Simulation summary

r²SCAN gives Ca₂YNbO₆ (space group No. 12) an average Bader volume of Ca of 12.4 Å3, an average Bader volume of Y of 12.1 Å3, an average Bader volume of Nb of 8.8 Å3 and an average Bader volume of O of 14.5 Å3. r2SCAN+rVV10 gives Ag₂TeSeS₂ (space group No. 36) a theoretical bandgap of 1.3 eV. HSE06 gives C8H14K2O12 (space group P21/c) a theoretical bandgap of 6.2 eV. r²SCAN gives Fe₂CoInN (space group No. 123) (remark: metallic, and in good metals electrons carry most of the heat) a B/G of 2.14, a P-wave velocity VP of 5.93 km/s, a speed of sound (transverse waves) of 3.18 km/s, a Debye sound velocity vD of 3.55 km/s, a θ_Debye of 467 K and a lower limit of lattice thermal conductivity of 1.3 W/(m K). r²SCAN gives Sc₂ZnIn (space group No. 225) a C11 of 96.2 GPa, a C12 of 67.6 GPa and a C44 of 70.7 GPa. r2SCAN+rVV10 predicts that Ni₂TiS₃ (space group No. 11) has a DOS(EF) of 0.45 per eV per atom. r²SCAN predicts that Zr₂TiGa₂ (space group No. 127) has a plasma frequency of 2.10 eV, a root mean square (RMS) electron velocity on the Fermi surface of 2.14 ×10⁵ m/s, a bulk resistivity × electron mean free path of 26.3 ×10⁻¹⁶ Ω m², a lowest plasma frequency ωp of 1.67 eV, a max. plasma freq. of 2.29 eV and a resistivity–mean free path product along the best axis of 22.1 ×10⁻¹⁶ Ω m². r2SCAN+rVV10 predicts that Rb₂MgBr₄ (space group No. 11) has an energy separation between the two highest valence bands of 0.02 eV. r²SCAN predicts that Ag₂PdPt₃S₈ (space group No. 10) has a me* (DOS) of 0.67 m0, a NC (300 K) of 1.4e+19 cm^-3, an E_CB2 − E_CB1 of 0.33 eV, a hole effective mass mh* of 0.87 m0, a valence-band density-of-states effective mass of 1.1 m0 and an effective DOS Nv (T = 300 K) of 3e+19 cm^-3. r2SCAN+rVV10 predicts that CsAgPb₂Cl₆ (space group No. 1) has a Cs 5p orbital occupancy per atom of 6.0, a normalized first moment of the occupied Cs 5p projected density of states about the VBM of -7.24 eV, an Ag 4d orbital occupancy per atom of 9.9, a normalized first moment of the occupied Ag 4d projected density of states about the VBM of -1.65 eV, a Pb 6s orbital occupancy per atom of 2.0 and a normalized first moment of the occupied Pb 6s projected density of states about the VBM of -6.43 eV. r²SCAN gives Nb₆WSn (space group No. 200) (remark: metallic, and in good metals electrons carry most of the heat) a B/G of 2.29, a P-wave velocity VP of 5.52 km/s, a speed of sound (transverse waves) of 2.90 km/s, a Debye sound velocity vD of 3.24 km/s, a θ_Debye of 368 K and a lower limit of lattice thermal conductivity of 0.91 W/(m K). r2SCAN+U gives Ca₃Fe₂TiO₈ (space group No. 4) a pressure derivative of the band gap of -1.4 meV/GPa, a theoretical derivative of the band gap with respect to ln V of 0.21 eV, a theoretical hydrostatic deformation potential of the lowest direct gap (dE/d ln V) of 0.21 eV, a log-log slope of magnetic moment versus volume of 0.05 and a bulk modulus −V(∂P/∂V) of 152 GPa. r²SCAN predicts that Sc₂AgAl₃ (space group No. 69) has a plasma frequency of 4.02 eV, a root mean square (RMS) electron velocity on the Fermi surface of 4.39 ×10⁵ m/s, a bulk resistivity × electron mean free path of 14.7 ×10⁻¹⁶ Ω m², a lowest plasma frequency ωp of 3.76 eV, a max. plasma freq. of 4.39 eV and a resistivity–mean free path product along the best axis of 12.9 ×10⁻¹⁶ Ω m². r²SCAN gives Y₂Ag₂Zn (space group No. 127) a cell volume per atom of 23 Å3/atom. r2SCAN+rVV10 gives the 121Sb Mössbauer spectrum of CsZnSbSe3 (space group P21/m) a δIS (Sb, rel. to InSb) of -7.56 mm/s, a quadrupolar coupling constant at the Sb nucleus of 4.61 mm/s, a Vzz at the Sb nucleus of -10.5 ×10²¹ V/m² and an EFG asymmetry parameter η at the Sb site of 0.09. r²SCAN gives AgInSn (space group P1) an E_f of 0.1 eV/atom.